InGaZnO4 (amorphous, bare surface), surface In atom (bonded to 3 O, and to C of the adsorbate; 0.5 Å below the adsorbate-free surface's top heavy atom) beside reacted ZnEt2 (split into C2H5Zn (on O) and C2H5 (on In)), coverage 0.86 per nm² | r²SCAN ΔSCF on r²SCAN+rVV10 geometries (remark: its lab check passed, but had no case like this; one small patch, and a learned potential made the glass; its calibration, in a metal, may not carry over; other products may be lower) | In 3d5/2 core-level binding energy (CLBE, from the surface's pre-adsorption vacuum level, aligned to one measured peak) 450.18 eV